First-principles data

Compound & Functional & Result \\
\hline
sample 3 of the contact of amorphous Ni$_{0.50}$Si$_{0.50}$ on silicon with Si replaced by C at plane 1, site 1 (4 Si neighbours) & HSE06 with spin–orbit coupling & energy of segregation from the bulk -0.13 eV; shift in the Schottky barrier for electrons -0.088 eV \\
sample 5 of the contact of amorphous Ti$_{0.50}$Si$_{0.50}$ on silicon with Si replaced by B at plane 3, site 1 (4 Si neighbours) & HSE06 with spin–orbit coupling & energy of segregation from the bulk -1.29 eV; shift in the Schottky barrier for electrons 0.457 eV \\
a-Ti$_{0.50}$Si$_{0.50}$/Si contact sample 17 with interstitial P in the film (site 3, neighbors: 4 Ti, 4 Si) & HSE06 with spin–orbit coupling & energy of segregation from the bulk -0.84 eV; shift in the Schottky barrier for electrons 0.02 eV \\
B hopping along Si⁰-Si³⁺-O at a Si(110)/SiO2 interface, model A (entry 34: Si-Si 2.42 Å, Si-O-Si 143°) at -1.2% strain & r2SCAN (VASP, relaxed, mesh: 3) & diffusion barrier 1.82 eV \\
reaction in which F$_3$Si–CH$_2$CH$_2$F eliminates C$_2$H$_4$ & ωB97M-V (PySCF) & activation barrier 1.141 eV \\
Σ13(510) copper grain boundary with sulfur replacing the host atom at the large-volume site & LDA (CP2K, on a learned potential's structure) & GB resistance-area product (RA) 0.529 fΩ m² \\
oxygen on Nb(110), after 3 L of O2 at 350 K & the mean of r2SCAN and BEEF-vdW & ΔE$_{ads}$ for the last O atoms to adsorb -4.75 eV; mean ΔE$_{ads}$ per adsorbed O atom -4.79 eV \\
Na migration along Si²⁺-O-Si⁴⁺ at the Si(001)/SiO$_2$ interface in the +1 charge state (model A, across site 15, Si-O-Si angle 142°) & HSE06 (VASP, on a learned potential's structure, mesh: 2) & energy difference for the hop (final minus initial) 1.06 eV \\